{"formula": "LaYPtPd", "sg": "F-43m, no. 216", "xc": "r2SCAN", "E_f [eV atom⁻¹]": -1.0}
{"formula": "Ca2MgNSb", "sg": "P4/mmm, no. 123", "xc": "PBEsol", "E_f [eV atom⁻¹]": -1.0}
{"formula": "Ta2Pd", "sg": "I4/mmm, no. 139", "xc": "r2SCAN", "E_f [eV atom⁻¹]": -0.2}
{"formula": "In6AsP3Sb2", "sg": "P1", "xc": "PBEsol", "E_f [eV atom⁻¹]": -0.1}
{"formula": "HfRuIrIn", "sg": "F-43m, no. 216", "xc": "r2SCAN", "E_f [eV atom⁻¹]": -0.7}
{"formula": "Co6Zn3SnPb2", "sg": "Immm, no. 71", "xc": "PBEsol", "E_f [eV atom⁻¹]": 0.2}
{"formula": "TaPd", "sg": "P4/nmm, no. 129", "xc": "RPA@r2SCAN", "E_f [eV atom⁻¹]": -0.4}
{"formula": "Mo4N3", "sg": "Cmmm, no. 65", "xc": "r2SCAN", "E_f [eV atom⁻¹]": -0.4}
{"formula": "Ag2PbCdCl6", "sg": "R3, no. 146", "xc": "MS1", "E_f [eV atom⁻¹]": -0.8}
{"formula": "Ti5Nb", "sg": "P6/mmm, no. 191", "xc": "PBEsol", "E_f [eV atom⁻¹]": 0.0}
{"formula": "Be2Mg2SeTe3", "sg": "R3m, no. 160", "xc": "HSE06", "E_f [eV atom⁻¹]": -0.8}
{"formula": "Ti2Nb2Ru", "sg": "I4/mmm, no. 139", "xc": "HSE06", "E_f [eV atom⁻¹]": -0.3}
{"formula": "BaZrN2", "sg": "I-42d, no. 122", "xc": "SOGGA", "E_f [eV atom⁻¹]": -1.3}
{"formula": "In3Ga3As4P2", "sg": "P3m1", "xc": "HSE06", "remark": "doubtful: it includes the strain energy of another functional's geometry", "E_f [eV atom⁻¹]": -0.4}
{"formula": "PbPtO4", "sg": "Cmmm", "xc": "r2SCAN", "E_f [eV atom⁻¹]": -0.8}
{"formula": "TiCoCuIn", "sg": "F-43m", "xc": "PBEsol", "E_f [eV atom⁻¹]": -0.2}
{"formula": "TiPt2S3Se3", "sg": "P3m1, no. 156", "xc": "r2SCAN+D3(BJ)", "E_f [eV atom⁻¹]": -0.8}
{"formula": "MgSn2ZnTe4", "sg": "C2/m, no. 12", "xc": "PBEsol", "E_f [eV atom⁻¹]": -0.4}
{"formula": "ordered Hf0.5Ti1.5Si", "sg": "P-3m1, no. 164", "xc": "r2SCAN", "E_f [eV atom⁻¹]": -0.6}
{"formula": "Ca3Fe2O5", "sg": "Immm, no. 71", "xc": "WC", "remark": "doubtful: it includes the strain energy of another functional's geometry", "E_f [eV atom⁻¹]": -2.4}
{"formula": "Rh3Ag2Sb", "sg": "P-3m1", "xc": "r2SCAN", "E_f [eV atom⁻¹]": -0.1}
{"formula": "BeO2", "sg": "Pa-3", "xc": "HSE06", "E_f [eV atom⁻¹]": -1.4}
{"formula": "GaAlB2P4", "sg": "Pm, no. 6", "xc": "PBEsol", "E_f [eV atom⁻¹]": -0.2}
{"formula": "V5Mo2", "sg": "R-3m, no. 166", "xc": "HSE06", "E_f [eV atom⁻¹]": -0.1}